Calculated properties

crystal, space group, system, theory, result
indium cadmium titanium chloride (InCdTiCl6), "P312, trigonal", "(11-20) facet, 13.2 Å thick film", r²SCAN, surface energy per unit area 0.1 J m-2
Ca-Ag compound Ca2Ag, "I4/mcm, tetragonal", -, HSE06, theoretical bandgap 0.0 eV